{"compound": "ferberite (FeWO4)", "space_group": "P2/c", "system": "(001) surface, 4.9 Å film", "method": "HSE", "E_vac − E_CBM [eV]": 3.74}
{"compound": "(11-20)-oriented MoRu4Co surface", "space_group": "No. 187", "system": "8.1 Å slab", "method": "r²SCAN", "vacuum work function [eV]": 4.25}